Q: What does DFT-PBEsol give for cubic NiMoTi2 (Fm-3m, cubic)?
A: The electronic DOS in a window of about ±0.4 eV centered on the Fermi energy is 0.666 states/eV per atom.

Q: What does DFT (LDA) give for La3GeS2 (Immm)?
A: The electronic DOS in a window of about ±0.2 eV centered on the Fermi energy is 0.366 states/eV per atom.

Q: What does SCAN give for the neutral Te vacancy (site 6 of 6) in trigonal Cd3BeMg2Te6 (P3m1, trigonal) (48-atom simulation cell)?
A: The calculated width of the largest electronic gap close to E_F is 0.744 eV and the calculated highest occupied to lowest unoccupied eigenvalue gap is 0.744 eV.

Task: estimate the r2SCAN+rVV10 result for Cl substituting for O (site 3 of 3) in LaO2 (P-1) (1 in 18).
Answer: electronic DOS in a window of about ±0.4 eV centered on the Fermi energy 0.646 states/eV per atom

Task: estimate the r2SCAN-L result for a neutral Si-on-Ge antisite defect in hexagonal Ir6YGe3Si (P-6m2, hexagonal) (33-atom simulation cell).
Answer: electronic DOS in a window of about ±0.4 eV centered on the Fermi energy 0.363 states/eV per atom

Task: estimate the r2SCAN+D3(BJ)-ATM result for Ir substituting for Pt in Ca7CuPt2O12 (C2) (1 in 4).
Answer: calculated width of the largest electronic gap close to E_F 1.377 eV and calculated highest occupied to lowest unoccupied eigenvalue gap 0.434 eV

Task: estimate the hybrid DFT (HSE06) result for the (010) surface plane of monoclinic potassium nitrite (KNO2) (P21/c, monoclinic) (9.5 Å thick film).
Answer: CBM depth below vacuum 2.0 eV

Q: What does hybrid DFT (HSE06) give for the (101) tetragonal AuPd4Sc5 surface (P4/mmm, tetragonal) (12.8 Å thick film)?
A: The E_vac − E_F is 3.6 eV.